compound; symmetry; theory; result
RbFeS2; C2/c, monoclinic; r2SCAN+rVV10; "C44 3.2 GPa; C55 19.6 GPa; C66 11.3 GPa; C15 -8.3 GPa; C25 -0.5 GPa; C35 -6.2 GPa"
ZrRh4Zn3; P4/mmm, tetragonal; DFT (r2SCAN); "C11 303 GPa; C12 114 GPa; C13 156 GPa; C33 271 GPa; C44 96.6 GPa; C66 63.9 GPa"
MgS; R3m, rhombohedral; DFT (r2SCAN); "C11 91.1 GPa; C12 49.6 GPa; C13 39.7 GPa; C33 98.3 GPa; C44 18.8 GPa; C14 -3.4 GPa"
TiV2P; Cmcm, orthorhombic; DFT (r2SCAN); "C11 308 GPa; C12 110 GPa; C13 129 GPa; C22 333 GPa; C23 107 GPa; C33 354 GPa"
BaCaMg; Imma, orthorhombic; DFT (r2SCAN); "C11 25.5 GPa; C12 10.3 GPa; C13 10.4 GPa; C22 27.3 GPa; C23 12.6 GPa; C33 27.7 GPa"
La2CoAg; P21/m, monoclinic; DFT (r2SCAN); C46 -2.7 GPa
V7Sb3O24; P1, triclinic; r2SCAN+U; "C44 28.1 GPa; C55 31.2 GPa; C66 39.4 GPa; C14 1.0 GPa; C15 0.0 GPa; C16 0.7 GPa"
C30H34; P-1, triclinic; r2SCAN+rVV10; "C45 -0.8 GPa; C46 3.0 GPa; C56 0.6 GPa"